Calculated properties

an extra Mg atom in amorphous Ti38B25N37, relaxed from the largest voids, mean over sites / DFT (r2SCAN) (remark: a learned potential made the glass) / Bader charge of Mg at the transition state of the easiest hop 1.66 e / volume enclosed by the zero-flux surfaces around Mg at the lowest-barrier hop's saddle point 5.1 Å³ / μ(Mg) at the saddle point, lowest-barrier hop 0 Bohr magnetons / d_min(Mg–X), X = any atom, at the lowest-energy-barrier saddle point 2.03 Å
ZrSi2 in Cmcm, magnesium dopant on a silicon site, energetically preferred site among the inequivalent ones / DFT (r2SCAN) / q_Bader(Mg) 1.50 e / Mg magnetic moment 0 Bohr magnetons / defect relaxation volume 5.5 Å³ / closest Mg-Si contact 2.67 Å / closest Mg-Zr contact 2.92 Å
pristine MgO(100), surface Mg atom (bonded to 5 O, and to B of the adsorbate; level with the adsorbate-free surface's top heavy atom; one of 2 alike) beside reacted B2H6 (rearranged), adsorbed at a surface density of 0.71 × 10¹⁴ per cm² / r2SCAN on r2SCAN+rVV10 geometries (remark: other products may be lower) / ground-state q_Bader(Mg) 1.67 e / atoms-in-molecules (AIM) charge on Mg with the core vacancy present and its charge counted 2.27 e
an extra Mg atom in amorphous Ni50Zr50, relaxed from the largest voids, mean over sites / DFT (r2SCAN) (remark: a learned potential made the glass) / Bader charge of Mg at its equilibrium site 1.47 e / volume enclosed by the zero-flux surfaces around Mg at its equilibrium site 6.2 Å³ / magnetic moment of Mg at its equilibrium site 0 Bohr magnetons / shortest interatomic distance from Mg after relaxation 2.55 Å